First-principles data

When the transition state for diffusion of O into the Si/Ti-terminated C54-TiSi2(131) surface (axes a < b < c, 1.4 O atoms/nm², between its most stable site up to 2.15 Å deep and that 2.15 to 4.3 Å deep) is calculated with rev-vdW-DF2, the greatest distance moved by a host atom is 1.23 Å and the host deformation energy is 1.08 eV.

We ran GGA-PBEsol on the band of the Ga-O stretch of OH bonded to Ga (3 modes per cell) at the reacting site after the step O-H* + SiMe3(NMe2) → O-SiMe3* + HNMe2 on GaAs(110), with one OH on each top Ga and one H on each top As (1.4 nm² cell) (remark: the product may have lower forms) and found that its average bond length for the stretching mode is 1.822 Å.

We ran HSE on Ga on Hf's site near the interface of amorphous HfO2 on amorphous In3GaZn2O8 (2.0 Å into the amorphous HfO2 from interface 2, at a site bonded to 7 O) (remark: one site in one model; involves a charge at which the stack's own anions bond to each other; this method missed its lab check) and found that its Hubbard U of the defect level, U_eff, with q = 0 as the middle charge state is -1.04 eV.

We ran rev-vdW-DF2 on the Nb_Ru defect 2.1 Å below the Ru(0001) surface (remark: this method missed its lab check on pure metals) and found that its Nb-for-Ru substitution energy vs. solid niobium and ruthenium is -0.96 eV and its seg. energy (ref. like site at depth 4.2 Å, negative favors this site) is -0.47 eV.

When the aqueous oxidation of the Si-Si bond of SiF3-SiF3 (a cluster model of silicon) by peracetic acid (3 further explicit waters, etchant at 1 mol/L, multistep oxidation) is calculated with ωB97M-V/C-PCM//B3LYP-D4 (remark: this method missed its lab check; in ωB97M-V/SMD it lies below a neighboring minimum, so is no barrier from that side), the G_rel of the 3rd TS (H transfer, T = 25 °C, zero at separated reactants) is 4.9 kJ mol⁻¹.

We ran r²SCAN on a Zn atom (bonded to 4 O; 3.40 Å from the defect) at an O vacancy holding two H (charge 0; as two H on metals; the missing O was bonded to 1 In, 1 Ga and 2 Zn; nearest metals Ga at 1.6 Å, Zn at 1.9 Å, In at 2.5 Å, Zn at 2.7 Å and Zn at 3.4 Å) in amorphous indium gallium zinc oxide with an atomic ratio of In:Ga:Zn = 4:2:3 (remark: not checked against measurements; a learned potential made the glass; with the core hole its sign may differ) and found that its initial-state Zn 1s core-level binding energy shift relative to the Zn average in the defect-free film is -0.25 eV and its ΔEB(Zn 1s, initial state) with respect to the same site in the defect-free cell is -0.01 eV.

We ran RPBE on r2SCAN geometries on K impurity in AlMo3 (Pm-3n) (rich limits from the elemental reference phases or the onset of spontaneous vacancy formation, neglecting secondary compound phases) (remark: the same calculation in r2SCAN missed its lab check) and found that its activation energy for Mo-vacancy-mediated diffusion at equilibrium under Mo-rich conditions, referenced to the most stable site is 4.97 eV and its activation energy for Mo-vacancy-mediated diffusion at equilibrium under Al-rich conditions, referenced to the most stable site is 4.67 eV.

We ran rev-vdW-DF2//r2SCAN+rVV10 on the etch step *Al + *NH2 + HCl(g) → *Al-Cl + NH3(g) (HCl turning NH2 into NH3; once the site has reacted with 1 HCl) on AlN(10-10), with one F on each top Al and one H on each top N (0.93 nm² cell) (remark: not checked against measurements; a higher saddle may lie on the way; includes the relief of any strain from the step before; the saddle covers only a later part of the step) and found that its activation energy from the adsorbed state is 2.31 eV and its ETS (relative to separated reactants) is 1.96 eV.

We ran ωB97M-V/SMD//B3LYP-D4 with no outer waters on aqueous [CaBr(H2O)6]⁺ (capped octahedral, singlet) and found that its HOMO eigenvalue is -9.231 eV, its lowest unoccupied molecular orbital (LUMO) energy (state may be diffuse) is 0.339 eV, its continuum solvation energy is -342.1 kJ mol⁻¹ and its dipole moment (origin at the center of mass) is 17.78 D.

When a La substitutional on Al paired with a Zr substitutional on Al (La(Al)–Zr(Al)) in corundum (Al2O3) (charge -1, spin 1, about C1 symmetry, nucleus: Zr with 6 O at 2.08 to 2.24 Å, part of the defect and with the most spin) is calculated with HSE, the Voronoi spin population of the atom is 1.111 electrons, the l = 0 projected spin population in the atom's PAW sphere is 0.089 electrons, the atomic p spin population ρp (PAW sphere) is 0.001 electrons, the integrated d spin density inside the atomic PAW sphere is 0.819 electrons and the Nf↑ − Nf↓ in the atom's PAW sphere is 0.002 electrons.

We ran LAK on r2SCAN geometries on a Zn atom (bonded to 3 O; 3.67 Å from the defect) at an O vacancy holding one H (charge +1; as H on metal; the missing O was bonded to 3 Ga; nearest metals Ga at 1.8 Å, Ga at 1.9 Å, Ga at 2.5 Å, Zn at 3.4 Å and Zn at 3.6 Å) in gallium zinc oxide (amorphous, 1 Ga per 2 Zn) (remark: such values missed their lab check; a learned potential made the glass; includes a lasting rearrangement of the glass) and found that its ⁶⁷Zn NQCC (C_Q) is 49.2 MHz.

We ran r2SCAN+rVV10 on the reaction O-SiMe(NMe2)2* + H2O → O-SiMe(NMe2)(OH)* + HNMe2 (co-reactant's ligand exchange; following O-H* + SiMe(NMe2)3 → O-SiMe(NMe2)2* + HNMe2; the grafted Si is bonded to one O of the surface) on hydroxylated α-cristobalite SiO2(101) (single silanols, 4.9 OH/nm²) (1.63 nm² surface cell) and found that its zero-point correction to the barrier height measured from the adsorbed reactants is 0.03 eV, its ZPE(TS) − ZPE(separated reactants) is 0.13 eV, its zero-point energy correction to the adsorption energy before reaction is 0.10 eV and its zero-point vibrational energy (ZPVE) correction to the energy of reaction, from separated reactants to separated products is 0.17 eV.

We ran optB88-vdW//rev-vdW-DF2 on CO2 adsorbed on Al-terminated D023-ZrAl3(110) (remark: the same calculation in rev-vdW-DF2 missed its lab check on binding energies) and found that its harmonic Gibbs free energy of adsorption at 10 Pa and 200 °C is 0.09 eV, its harmonic Gibbs free energy of adsorption at 10 Pa and 300 °C is 0.34 eV and its harmonic Gibbs free energy of adsorption at 10 Pa and 400 °C is 0.58 eV.

When O on N's site next to Si on N's site in beta-Si3N4 (P63/m) (charge -1, spin 1/2, on the N site with 3 Si at a mean 1.74 Å and the N site with 3 Si at a mean 1.74 Å, about C1 symmetry, nucleus: Si with 3 Si at 2.17 to 2.19 Å, part of the defect, 2.54 Å from the atom with the most spin) is calculated with HSE, the Voronoi spin population of the atom is 0.112 electrons, the l = 0 projected spin population in the atom's PAW sphere is 0.015 electrons, the atomic p spin population ρp (PAW sphere) is -0.004 electrons and the integrated d spin density inside the atomic PAW sphere is 0.022 electrons.

We ran HSE06-D3(BJ)//r2SCAN+rVV10 on the etch step (*Ge)GeHF2 → *GeF + GeHF(g) (GeHF leaving) on Ge(111) with a monolayer of H (one on each outermost Ge atom) (1.25 nm² supercell) (remark: r2SCAN+rVV10 missed its lab check on barriers; the products lie above the transition state; the saddle covers only part of the step) and found that its Ea is 1.53 eV and its overall activation barrier including desorption (largest uphill energy difference from any state to a later one) is 2.06 eV.

When dissolved Ag in RuTi (Pm-3m) (rich limits set by the pure elements or spontaneous vacancies, ignoring other compounds) is calculated with RPBE on r2SCAN geometries (remark: the same calculation in r2SCAN missed its lab check; this route is in doubt), the activation energy for Ru-vacancy-mediated diffusion at equilibrium under Ru-rich conditions, referenced to the most stable site is 7.46 eV and the activation energy for Ru-vacancy-mediated diffusion at equilibrium under Ti-rich conditions, referenced to the most stable site is 4.61 eV.